Computed values

Crystal & Symmetry & Theory & Calculated E_gap [eV] & lab value \\
\hline
rock-salt LiBr & #225 & PBE0@PBE & 7.06 & band gap = 7.9 eV \\
ZrNi2Ti & #225 & RPBE & 0.00 & - \\